First-principles data

According to PBE+D3(BJ), Sb₂OTe₂ [P4/nmm] (lattice fixed to that of Sb₂OSe₂) has an avg. NN distance rNN of 2.566 angstrom and an average distance from the Te site to the atoms in its nearest-neighbour shell of 2.779 angstrom.
At the r²SCAN level, a two-dimensional crystal of GeTe shows an electron affinity χ of 3.3 eV.